First-principles data

MoO₂/Mo(111) (1.2 nm² cell) was studied in RPBE//rev-vdW-DF2 (remark: not checked against measurements), where its mean adsorption energy per adsorbate (negative if bound) (0.8 per nm²) equals -5.94 eV, its mean adsorption energy per adsorbate (negative if bound) (2.5 per nm²) equals -6.19 eV, its mean adsorption energy per adsorbate (negative if bound) (3.3 per nm²) equals -5.93 eV, its mean adsorption energy per adsorbate (negative if bound) (5.0 per nm²) equals -5.72 eV, its mean adsorption energy per adsorbate (negative if bound) (5.8 per nm²) equals -5.43 eV and its mean adsorption energy per adsorbate (negative if bound) (6.7 per nm²) equals -5.15 eV.

an adlayer of vtms on Al/Cu-terminated θ-CuAl2(101) (1.88 nm² cell, vtms: vinyltrimethylsilane, SiC5H12) was studied in r2SCAN+rVV10//rev-vdW-DF2 (remark: not checked against measurements; the surface itself rearranges; a forced packing, past saturation), where its mean adsorption energy per adsorbate (negative if bound) (3.7 per nm²) equals -0.57 eV and its mean adsorption energy per adsorbate (negative if bound) (4.3 per nm²) equals -0.14 eV.

Within rev-vdW-DF2, an adlayer of chd on Rh(100) (1.16 nm² cell, chd: 1,3-cyclohexadiene) (remark: not checked against measurements; lies above a mixture of thinner and denser layers in rev-vdW-DF2) is found to have a mean adsorption energy per adsorbate (negative if bound) (2.6 per nm²) of -2.13 eV.

Within RPBE//rev-vdW-DF2, an adlayer of cod on Al/Cu-terminated η2-CuAl(001) (axes b < c < a) (1.23 nm² cell, cod: 1,5-cyclooctadiene) (remark: not checked against measurements; the surface itself rearranges) is found to have a mean adsorption energy per adsorbate (negative if bound) (3.2 per nm²) of 0.54 eV.

an adlayer of AlF on the Al-terminated (110) surface of D0₂₃-type ZrAl₃ (1.47 nm² cell) was studied in optB88-vdW//rev-vdW-DF2 (remark: not checked against measurements), where its mean adsorption energy per adsorbate (negative if bound) (0.7 per nm²) equals -1.54 eV, its mean adsorption energy per adsorbate (negative if bound) (10.2 per nm²) equals -1.88 eV, its mean adsorption energy per adsorbate (negative if bound) (12.2 per nm²) equals -1.77 eV, its mean adsorption energy per adsorbate (negative if bound) (12.9 per nm²) equals -1.75 eV and its mean adsorption energy per adsorbate (negative if bound) (13.6 per nm²) equals -1.71 eV.

an adlayer of NH₃ on the Al-terminated (100) surface of NiAl (1.0 nm² cell) was studied in optB88-vdW//rev-vdW-DF2 (remark: not checked against measurements), where its mean adsorption energy per adsorbate (negative if bound) (1.0 per nm²) equals -1.30 eV, its mean adsorption energy per adsorbate (negative if bound) (2.0 per nm²) equals -1.27 eV, its mean adsorption energy per adsorbate (negative if bound) (3.0 per nm²) equals -1.23 eV, its mean adsorption energy per adsorbate (negative if bound) (4.0 per nm²) equals -1.18 eV, its mean adsorption energy per adsorbate (negative if bound) (5.0 per nm²) equals -1.06 eV and its mean adsorption energy per adsorbate (negative if bound) (6.0 per nm²) equals -0.99 eV.

an adlayer of NO on the Al-terminated (101̄1) surface of Ni₂Al₃ (1.21 nm² cell) was studied in r2SCAN+rVV10//rev-vdW-DF2 (remark: not checked against measurements; the surface itself rearranges; at best metastable in rev-vdW-DF2; may be too high, as it was run without spin), where its mean adsorption energy per adsorbate (negative if bound) (5.8 per nm²) equals -4.04 eV.